Computed values

crystal, space group, system, method, remark, result
monoclinic HNiOCl, #8, "Sb-for-Ni substitution (Sb_Ni), 1/9 substitution", PBEsol+DMFT, -, largest paramagnetic-state d-shell local moment at long times 1.886 μB; largest instantaneous d-shell magnetic moment 1.917 μB
tetragonal Cu₆MnO₈, #139, -, PBEsol+DMFT, -, largest paramagnetic-state d-shell local moment at long times 4.682 μB; largest instantaneous d-shell magnetic moment 4.718 μB
hexagonal Ti₄SnN₂O, #187, "neutral Ti vacancy (V_Ti) (6-fold site), 32-atom simulation cell", PBEsol+DMFT, -, largest paramagnetic-state d-shell local moment at long times 0.179 μB; largest instantaneous d-shell magnetic moment 1.566 μB
rhombohedral bismuth ferrite, -, "Ga-for-Fe substitution (Ga_Fe), 1/8 substitution", PBEsol+DMFT, -, largest paramagnetic-state d-shell local moment at long times 4.693 μB; largest instantaneous d-shell magnetic moment 4.721 μB
rhombohedral calcium titanate (CaTiO₃), #148, "(101̄1) face, t_film = 4.4 Å", PBEsol+DMFT, -, largest paramagnetic-state d-shell local moment at long times 0.000 μB; largest instantaneous d-shell magnetic moment 1.207 μB
orthorhombic vanadium(III) fluoride (VF₃), #62, -, PBEsol+DMFT, -, largest paramagnetic-state d-shell local moment at long times 1.964 μB; largest instantaneous d-shell magnetic moment 2.080 μB
tetragonal Zr₅Fe₄Rh, #123, -, PBEsol+DMFT, -, largest paramagnetic-state d-shell local moment at long times 0.548 μB; largest instantaneous d-shell magnetic moment 1.789 μB; mass enhancement factor 1.675
orthorhombic Ag₃VTe₄, #31, "I-for-Te substitution (I_Te) (site 3 of 3), 1/16 substitution", PBEsol+DMFT, -, largest paramagnetic-state d-shell local moment at long times 1.875 μB; largest instantaneous d-shell magnetic moment 2.548 μB
orthorhombic Ti₃FeN(110) surface, #63, t_film = 5.7 Å, PBEsol+DMFT, -, largest paramagnetic-state d-shell local moment at long times 0.247 μB; largest instantaneous d-shell magnetic moment 1.789 μB; mass enhancement factor 1.280
monoclinic MgMnBi₂S₄Cl₂, #12, "neutral Cl self-interstitial (Clᵢ), 30-atom simulation cell", PBEsol+DMFT, not the ground state, largest paramagnetic-state d-shell local moment at long times 4.777 μB; largest instantaneous d-shell magnetic moment 4.800 μB
MoRu₂, -, "slab cut parallel to the (0001) plane, approximately 13 Å thick, with Ni on the outermost Ru sites", PBEsol+DMFT, -, largest paramagnetic-state d-shell local moment at long times 0.161 μB; largest instantaneous d-shell magnetic moment 1.764 μB; mass enhancement factor 1.441
tetragonal Fe₇Al, #139, "Si-for-Al substitution (Si_Al), 1/4 substitution", PBEsol+DMFT, -, largest paramagnetic-state d-shell local moment at long times 2.205 μB; largest instantaneous d-shell magnetic moment 2.531 μB
orthorhombic VFe₂Pt₆, #69, -, PBEsol+DMFT, -, largest paramagnetic-state d-shell local moment at long times 2.366 μB; largest instantaneous d-shell magnetic moment 2.691 μB
orthorhombic CoCuIn, #63, "Ga-for-In substitution (Ga_In), 1/8 substitution", PBEsol+DMFT, -, largest paramagnetic-state d-shell local moment at long times 0.783 μB; largest instantaneous d-shell magnetic moment 1.565 μB
Zr2Co, I4/mcm, -, PBEsol+DMFT, -, largest paramagnetic-state d-shell local moment at long times 0.153 μB; largest instantaneous d-shell magnetic moment 1.443 μB; mass enhancement factor 1.128
cubic triiron aluminide (Fe₃Al), #225, "Pt-for-Al substitution (Pt_Al), 1/8 substitution", PBEsol+DMFT, -, largest paramagnetic-state d-shell local moment at long times 2.203 μB; largest instantaneous d-shell magnetic moment 2.541 μB